Calculated properties

cubic Y2O3 (Ia-3), Al on Y's site next to Ge on Y's site, charge 0, spin 1/2, on the Y site with 6 O at a mean 2.28 Å and the Y site with 6 O at a mean 2.28 Å, about C1 symmetry, nucleus: O with 3 Y at 2.17 to 2.25 Å, 2.58 Å from the atom with the most spin / PBEsol on HSE06 geometries (remark: this charge is never the stable one) / isotropic ¹⁷O hyperfine coupling a: -35.5 MHz / axial ¹⁷O hyperfine coupling b (A∥ = a + 2b): -9.61 MHz / quadrupole coupling eQVzz/h of ¹⁷O: -2.00 MHz / net spin on the atom (in its Voronoi cell): 0.078 electrons
m-O2Zr, Al–Cl complex (Al_Zr–Cl_O), charge +1, spin 1/2, on the O site with 3 Zr at a mean 2.09 Å, about C1 symmetry, nucleus: O with 3 Zr at 2.17 to 2.24 Å, with the most spin / PBEsol on HSE06 geometries (remark: this charge is never the stable one) / isotropic ¹⁷O hyperfine coupling a: -23.9 MHz / axial ¹⁷O hyperfine coupling b (A∥ = a + 2b): -82.5 MHz / quadrupole coupling eQVzz/h of ¹⁷O: -7.51 MHz / net spin on the atom (in its Voronoi cell): 0.544 electrons
argutite (GeO2), Ge-site W, charge +1, spin 1/2, about D2h symmetry, nucleus: O with 3 Ge at 1.85 to 1.92 Å, 4.51 Å from the atom with the most spin, mean of 4 alike / DD-PBE0 on HSE06 geometries / isotropic ¹⁷O hyperfine coupling a: -1.37 MHz / axial ¹⁷O hyperfine coupling b (A∥ = a + 2b): -0.51 MHz / quadrupole coupling eQVzz/h of ¹⁷O: 7.88 MHz / net spin on the atom (in its Voronoi cell): 0.002 electrons
corundum (Al2O3), C–vacancy complex (C_Al–Va_Al), charge +2, spin 2, about C1 symmetry, nucleus: O with 3 Al at 1.87 to 1.94 Å, 9.35 Å from the atom with the most spin, mean of 2 alike / HSE (remark: the ground state is unsure) / isotropic ¹⁷O hyperfine coupling a: -12.0 MHz / axial ¹⁷O hyperfine coupling b (A∥ = a + 2b): -30.2 MHz / quadrupole coupling eQVzz/h of ¹⁷O: -13.1 MHz / field-gradient asymmetry η: 0.20 / net spin on the atom (in its Voronoi cell): 0.776 electrons / net s spin on the atom (in its PAW sphere): 0.012 electrons
rocksalt MgO, Mg-site Tc, charge 0, spin 1/2, about D4h symmetry, nucleus: O with 6 Mg at 2.09 to 2.10 Å, 4.7 Å from the atom with the most spin, mean of 8 alike / PBEsol on HSE06 geometries / isotropic ¹⁷O hyperfine coupling a: -0.77 MHz / axial ¹⁷O hyperfine coupling b (A∥ = a + 2b): -0.26 MHz / quadrupole coupling eQVzz/h of ¹⁷O: -0.04 MHz / net spin on the atom (in its Voronoi cell): 0.001 electrons
HfO4Zr (Pc), Hf-site Ag, polar orthorhombic phase, Hf and Zr in alternate (001) planes, charge +1, spin 1, about C1 symmetry, nucleus: O with 2 Hf at 2.13 to 2.30 Å, 2 Zr at 2.15 to 2.30 Å and 1 O at 2.35 Å, 2.35 Å from the atom with the most spin / r2SCAN on HSE06 geometries (remark: a lower, rearranged state exists; in a test radical the isotropic part was over 25% off the all-electron value) / isotropic ¹⁷O hyperfine coupling a: -16.2 MHz / axial ¹⁷O hyperfine coupling b (A∥ = a + 2b): -12.1 MHz
rutile O2Sn, Sn-site W, charge +1, spin 1/2, about D2h symmetry, nucleus: O with 3 Sn at 2.06 Å, 3.61 Å from the atom with the most spin, mean of 4 alike / DD-PBE0 on HSE06 geometries (remark: sensitive to the k-mesh) / isotropic ¹⁷O hyperfine coupling a: -1.08 MHz / axial ¹⁷O hyperfine coupling b (A∥ = a + 2b): 0.23 MHz / quadrupole coupling eQVzz/h of ¹⁷O: 6.71 MHz / net spin on the atom (in its Voronoi cell): 0.001 electrons
bixbyite In2O3, Mg–Mo complex (Mg_In–Mo_In), charge +1, spin 1/2, on the In site with 6 O at a mean 2.18 Å and the In site with 6 O at a mean 2.19 Å, about C1 symmetry, nucleus: O with 1 Mo at 1.94 Å and 3 In at 2.29 to 2.32 Å, 1.94 Å from the atom with the most spin / PBEsol on HSE06 geometries / isotropic ¹⁷O hyperfine coupling a: -8.27 MHz / axial ¹⁷O hyperfine coupling b (A∥ = a + 2b): -5.55 MHz / quadrupole coupling eQVzz/h of ¹⁷O: 2.20 MHz / net spin on the atom (in its Voronoi cell): 0.042 electrons
hexagonal La2O3 (P-3m1), Sb on La's site, charge +1, spin 1/2, about C3v symmetry, nucleus: O with 1 Sb at 1.99 Å and 3 La at 2.53 to 2.66 Å, 1.99 Å from the atom with the most spin, mean of 3 alike / HSE (remark: this charge is never the stable one) / isotropic ¹⁷O hyperfine coupling a: -58.4 MHz / axial ¹⁷O hyperfine coupling b (A∥ = a + 2b): -26.5 MHz / quadrupole coupling eQVzz/h of ¹⁷O: -5.79 MHz / field-gradient asymmetry η: 0.08 / net spin on the atom (in its Voronoi cell): 0.161 electrons / net s spin on the atom (in its PAW sphere): 0.008 electrons
low quartz (O2Si), Ir interstitial, charge 0, spin 1/2, about C1 symmetry, nucleus: O with 2 Si at 1.61 Å, 3.35 Å from the atom with the most spin / DD-PBE0 on HSE06 geometries / isotropic ¹⁷O hyperfine coupling a: -2.64 MHz / axial ¹⁷O hyperfine coupling b (A∥ = a + 2b): -0.47 MHz / quadrupole coupling eQVzz/h of ¹⁷O: -5.28 MHz / net spin on the atom (in its Voronoi cell): 0.002 electrons
ferroelectric orthorhombic HfO2, Hf-site Y, charge 0, spin 1/2, about C1 symmetry, nucleus: O with 2 Hf at 2.02 to 2.13 Å and 1 Y at 2.43 Å, 2.34 Å from the atom with the most spin / r2SCAN on HSE06 geometries (remark: a lower, rearranged state exists; the defect's images may have set the spin's place; the electron may be partly the host's own; in a test radical the isotropic part was over 25% off the all-electron value) / isotropic ¹⁷O hyperfine coupling a: -55.7 MHz / axial ¹⁷O hyperfine coupling b (A∥ = a + 2b): -56.7 MHz
hafnon (HfO4Si), P–Ti complex (P_Si–Ti_Hf), charge -2, spin 1/2, about C1 symmetry, nucleus: O with 1 P at 1.56 Å and 1 Hf at 2.07 Å, 2.75 Å from the atom with the most spin / HSE / isotropic ¹⁷O hyperfine coupling a: -10.3 MHz / axial ¹⁷O hyperfine coupling b (A∥ = a + 2b): -2.30 MHz / quadrupole coupling eQVzz/h of ¹⁷O: -5.74 MHz / field-gradient asymmetry η: 0.12 / net spin on the atom (in its Voronoi cell): 0.016 electrons / net s spin on the atom (in its PAW sphere): 0.001 electrons
rutile (O2Ti), Al–H complex (Al_Ti–H_i), charge -1, spin 1/2, about C1 symmetry, nucleus: O with 3 Ti at 1.87 to 2.03 Å, 2.03 Å from the atom with the most spin, the lower in isotropic coupling's size of 2 such / r2SCAN on HSE06 geometries (remark: in a test radical the isotropic part was over 25% off the all-electron value) / isotropic ¹⁷O hyperfine coupling a: 3.57 MHz / axial ¹⁷O hyperfine coupling b (A∥ = a + 2b): -1.93 MHz
β-Ga2O3 (C2/m), In–vacancy complex (In_Ga–Va_Ga), charge -1, spin 1, on the Ga site with 4 O at a mean 1.84 Å and the Ga site with 6 O at a mean 2.00 Å, about Cs symmetry, nucleus: O with 4 Ga at 1.87 to 2.09 Å, 2.74 Å from the atom with the most spin, mean of 2 alike / HSE / isotropic ¹⁷O hyperfine coupling a: -2.25 MHz / axial ¹⁷O hyperfine coupling b (A∥ = a + 2b): -2.35 MHz / quadrupole coupling eQVzz/h of ¹⁷O: -2.16 MHz / field-gradient asymmetry η: 0.44 / net spin on the atom (in its Voronoi cell): 0.024 electrons / net s spin on the atom (in its PAW sphere): 0.001 electrons
GaInO4Zn (P2/m), Al–Li complex (Al_Zn–Li_Zn), Ga and Zn ordered in rows, charge +1, spin 1/2, about C1 symmetry, nucleus: O with 1 Ga at 1.92 Å, 1 Li at 2.01 Å and 1 Zn at 2.04 Å, with the most spin / HSE / isotropic ¹⁷O hyperfine coupling a: -49.6 MHz / axial ¹⁷O hyperfine coupling b (A∥ = a + 2b): -126 MHz / quadrupole coupling eQVzz/h of ¹⁷O: -13.6 MHz / field-gradient asymmetry η: 0.33 / net spin on the atom (in its Voronoi cell): 0.834 electrons / net s spin on the atom (in its PAW sphere): 0.012 electrons
N2OSi2 (Cmc21), Si-site Co, charge -1, spin 2, about C1 symmetry, nucleus: O with 1 Si at 1.59 Å and 1 Co at 1.79 Å, 1.79 Å from the atom with the most spin / DD-PBE0 on HSE06 geometries / isotropic ¹⁷O hyperfine coupling a: -20.5 MHz / axial ¹⁷O hyperfine coupling b (A∥ = a + 2b): -2.75 MHz / quadrupole coupling eQVzz/h of ¹⁷O: -3.25 MHz / net spin on the atom (in its Voronoi cell): 0.178 electrons